Calculated properties

Formula & Space group & System & Functional & Remark & ⁵³Cr quadrupole coupling constant [MHz] \\
\hline
diamond cubic elemental silicon & Fd-3m & Au–Cr complex (Au_Si–Cr_i), charge -1, spin 2, about Cs symmetry, nucleus: Cr with 9 Si at 2.48 to 2.80 Å and 1 Au at 2.59 Å, part of the defect and with the most spin & PBEsol on HSE06 geometries & not checked against measurements; not a gapped ground state in this method; sensitive to the k-mesh; rough, as it's sensitive to the k-mesh; the sign means little, as η is near 1 & -3.29 \\